First-principles data

HBr adsorbed on amorphous SiO2 with 4.1 Si-CH3 per nm², coverage 0.69 per nm², intact by RPBE-D3//r²SCAN+rVV10 (remark: not checked against measurements; one small patch, and a learned potential made the glass) → E_ads (negative for stable adsorption) -0.38 eV
surface reaction BF_ads + H_ads → HF_ads + B_ads on Rh(211) by RPBE//rev-vdW-DF2 (remark: not checked against measurements) → energy change of the surface reaction, each species adsorbed on its own 1.36 eV